optB86b-vdW on r²SCAN geometries gives Re migration by the vacancy mechanism in Pd2Si [P-62m] (on Pd's site, paired with a vacancy of Pd) (remark: not checked against measurements; activation energies built on it missed their lab check) a migration energy along [001] of 1.53 eV, an upper bound on the barrier to 3D long-range migration, Em of 1.84 eV and an energy of the highest solute–vacancy exchange transition state above the lowest-energy solute–vacancy pair of 1.53 eV. optB86b-vdW on r²SCAN geometries gives Ge migration by the interstitial mechanism in WSi2 [I4/mmm] (remark: not checked against measurements) an activation energy for migration within the (001) plane of 2.10 eV and a 3D migration barrier of 2.76 eV. RPBE+D4 predicts that diffusion of the interstitial H along the coincidence interface of tetragonal MoSi2(110) with two sheets of graphene (matched at 4:13 surface cells, rotated by 13.9°, graphene strained by 2.1% and 1.8%) (remark: the same calculation in r2SCAN missed its lab check; an idealized interface) has a migration energy along [-111] of 0.64 eV, an activation energy for in-plane migration normal to [-111] of 0.64 eV, a lowest activation energy for migration along the boundary minus that in the bulk of 0.17 eV and a migration barrier in the easiest direction minus the bulk's, plus the segregation energy of -0.87 eV. optB86b-vdW on r²SCAN geometries gives Bi migration by the vacancy mechanism in IrAl [Pm-3m] (on Al's site, paired with a vacancy of Al) (remark: not checked against measurements; an upper bound; activation energies built on it missed their lab check) a 3D migration barrier of 1.81 eV and an energy of the highest solute–vacancy exchange transition state above the lowest-energy solute–vacancy pair of 1.02 eV. PBEsol gives vacancy-assisted diffusion of substitutional hafnium on scandium sites in cubic scandium oxide [Ia-3] (path: the lowest for long-range travel, charge -2) (remark: not checked against measurements) a migration energy of 3.02 eV, a pressure derivative of the migration barrier, dE_m/dP of -3.9 Å^3, a strain derivative of the migration barrier for biaxial strain in the (001) plane (tensile positive), minimum over orientations of -97 meV/%, a biaxial strain sensitivity of the activation energy for migration, (001) plane, tension positive, signed maximum over orientations of 170 meV/%, a lowest (signed) strain coefficient of the migration energy among orientations, under uniaxial tension along [110] of -88 meV/% and a largest (most positive) strain coefficient of the migration energy among orientations, under uniaxial tension along [110] of 132 meV/%. PBEsol on r²SCAN geometries gives aluminum diffusion via vacancies in Ag (silver) [Fm-3m] (on Ag's site, paired with a vacancy of Ag) (remark: not checked against measurements) a 3D migration barrier of 0.58 eV, an energy of the highest solute–vacancy exchange transition state above the lowest-energy solute–vacancy pair of 0.56 eV and a vacancy–solute binding energy, positive for attraction of -0.05 eV. optB86b-vdW on r²SCAN geometries predicts that Be migration by the vacancy mechanism in TiN [Fm-3m] (on N's site, paired with a vacancy of N) (remark: not checked against measurements; activation energies built on it missed their lab check) has a 3D migration barrier of 2.26 eV and an energy of the highest solute–vacancy exchange transition state above the lowest-energy solute–vacancy pair of 2.04 eV. RPBE on r²SCAN geometries predicts that Ti migration by the vacancy mechanism in Ni2Al3 [P-3m1] (on Al's site, paired with a vacancy of Al) (remark: not checked against measurements; an upper bound; activation energies built on it missed their lab check) has an activation energy for migration within the (001) plane of 0.70 eV, an upper bound on the barrier to 3D long-range migration, Em of 0.98 eV and an energy of the highest solute–vacancy exchange transition state above the lowest-energy solute–vacancy pair of 0.59 eV.